{"compound": "HfZr4O10", "space_group": "I4/m, #87", "method": "HSE", "calculated band gap Eg [eV]": 4.99}
{"compound": "SnPb3Ge4", "space_group": "P-43m, #215", "method": "GGA-PBE", "calculated band gap Eg [eV]": 0.00}
{"compound": "Li7TaS6", "space_group": "R3, #146", "method": "HSE06@PBE", "calculated band gap Eg [eV]": 2.33}
{"compound": "VW2N3", "space_group": "R32, #155", "method": "AM05", "calculated band gap Eg [eV]": 0.00}
{"compound": "hexagonal K3Bi", "space_group": "P63/mmc", "system": "on the lattice of K3Sb", "method": "revPBE", "calculated band gap Eg [eV]": 0.19}
{"compound": "cubic K3Sb", "space_group": "Fm-3m", "method": "GGA-PBE", "calculated band gap Eg [eV]": 0.66, "observed": "band gap 1.4 eV (cubic, p-type photocathode)"}
{"compound": "Sn2SeTe", "space_group": "R-3m", "method": "GW (G₀W₀@PBE)", "remark": "doubtful: the gap is so narrow that the bands may be crossed or inverted", "calculated band gap Eg [eV]": 0.12}
{"compound": "Y2VPO8", "space_group": "I-4m2", "method": "B3LYP", "calculated band gap Eg [eV]": 4.87}